Calculated properties

[r2SCAN] Y₂Pd₃Al [P6₃/mmc]: mean atomic volume = 18.7 Å3/atom
[r2SCAN] SrSn(AsO₄)₂ [P3̄]: mean atomic volume = 13.8 Å3/atom